DFT results

r2SCAN gives tarapacaite (K2CrO4) (remark: without LO-TO splitting) a highest zone-center phonon frequency of 976 cm⁻¹.
r2SCAN predicts that NaInGe2O6 in C2/c, monoclinic has a formation energy of -1.91 eV per atom.
PBEsol predicts that LiMgPS4 in I-4, tetragonal has a formation energy of -0.85 eV per atom.
r2SCAN gives Ba3CuZnSb3 in P-6, hexagonal a calculated Kane energy of the transition across the least direct gap of 0.00 eV.
r2SCAN+rVV10 predicts that Li2PdCl6 in P-31m, trigonal has a formation energy of -1.20 eV per atom.
r2SCAN+rVV10 gives δ-YH2 in Fm-3m a formation energy of -0.82 eV per atom. Experimentally, it has a formation enthalpy of -226 kJ/mol, or -0.782 eV/atom.
r2SCAN gives V3ReOs in R3m, rhombohedral a density of 12.98 g/cm³, a cohesive energy of 6.34 eV/atom and a states at Fermi level of 0.576 per eV per atom.
r2SCAN predicts that cubic KAlO2 (remark: without LO-TO splitting) has a highest zone-center phonon frequency of 973 cm⁻¹.
r2SCAN+rVV10 gives Cs3SiS3 in C2/m a volume of 33.7 Å³ per atom.
r2SCAN gives NaTaN2 in R-3m, rhombohedral a formation energy of -1.12 eV per atom.
Boltzmann equation in PET-MAD, on a structure that the potential relaxed and DFT didn't gives RbZnAlP2 in I-4m2 (temperature: 300) a mean lattice thermal conductivity at 300 K by the Boltzmann equation in a learned potential of 3.61 W/(m K), a lattice thermal conductivity in its best direction at 300 K by the Boltzmann equation in a learned potential of 4.66 W/(m K), a lattice thermal conductivity in its worst direction at 300 K by the Boltzmann equation in a learned potential of 1.49 W/(m K), a ratio of the best direction's lattice thermal conductivity to the worst's at 300 K by the Boltzmann equation in a learned potential of 3.12, a mean lattice thermal conductivity with one isotope of each element at 300 K by the Boltzmann equation in a learned potential of 3.65 W/(m K) and a mean width of the phonons, as a share of their frequency, at 300 K by the Boltzmann equation in a learned potential of 2.1 %.
PBEsol, quasi-harmonic to first order gives HgIn3Sb3Te in R3m, rhombohedral a mean linear thermal expansion at 300 K by PBEsol of 6.1 10⁻⁶/K, a mean linear thermal expansion from 300 to 1000 K by PBEsol of 6.4 10⁻⁶/K, a mean Grüneisen parameter at 300 K by PBEsol of 0.65 and a thermal pressure coefficient at 300 K by PBEsol of 0.76 MPa/K.
r2SCAN+rVV10 gives GaSn2I5 in I4/mcm, tetragonal a density-of-states mass of the electrons of 0.84 mₑ, an electron mass in the lightest direction of 0.22 mₑ, an electron mass in the heaviest direction of 49.89 mₑ, an electrons' distance to the next band at their edge of 0.81 eV, a density-of-states mass of the holes of 3.82 mₑ and a hole mass in the lightest direction of 0.98 mₑ.
r2SCAN gives NaNO2 in Imm2, orthorhombic a density of 2.21 g/cm³, an energy above competing phases of 29 meV/atom and a cohesive energy of 3.82 eV/atom. When it is measured, the density is 2.17 g/cm³ (293 K, from specific gravity).
a fit to the RPA's screening (on r2SCAN's bands) predicts that AgGaTeSe in Pna2_1, orthorhombic has an inverse range of the screening of 1.19 Å⁻¹.
PBEsol predicts that Pd2AgAu in I4/mmm, tetragonal has a logarithmic mean energy of the phonons that couple of 12.1 meV and a product of λ and the phonons' mean square energy of 26 meV².
r2SCAN+rVV10 predicts that YTeSe in Cmcm, orthorhombic has a volume of 27.8 Å³ per atom.
r2SCAN predicts that YIr2B2C in I4/mmm has a volume of 12.5 Å³ per atom.
derived from VASP (r2SCAN) and from harmonic phonons (PBEsol) gives BaSmCu2O5 in P4/mmm a harmonic heat capacity per volume at 298 K by PBEsol of 2.78 MJ/(m³·K).
HSE06 predicts that Ba2SrI6 in P-62m, hexagonal has a calculated band gap of 3.70 eV.
r2SCAN predicts that LiMg2Cd in Fm-3m, cubic has a density of 3.52 g/cm³, a cohesive energy of 1.69 eV/atom and a states at Fermi level of 0.242 per eV per atom.
Boltzmann equation in r2SCAN gives KTmS2 in R-3m, rhombohedral (temperature: 300) a mean lattice thermal conductivity at 300 K by the Boltzmann equation in r2SCAN of 4.95 W/(m K), a lattice thermal conductivity in r2SCAN at 300 K in the worst direction of 2.80 W/(m K), a ratio of the lattice thermal conductivity in r2SCAN at 300 K in the best direction to that in the worst of 2.2, a mean width of the phonons, as a share of their frequency, in r2SCAN at 300 K of 1.7 % and a share of the lattice thermal conductivity that is tunnelling between modes at 300 K by the Boltzmann equation in r2SCAN of 2 %.
r2SCAN gives LiCdInS2 in R3m, rhombohedral a formation energy of -0.91 eV per atom.
r2SCAN predicts that Ti2CH3 in P-3m1, trigonal (element: Ti) has a mean screening shift of Ti 2p3/2 of 0.01 eV.